formula; space group; method; bulk elastic modulus [GPa]
cubic InAgAu; F-43m, No. 216; PBEsol; 89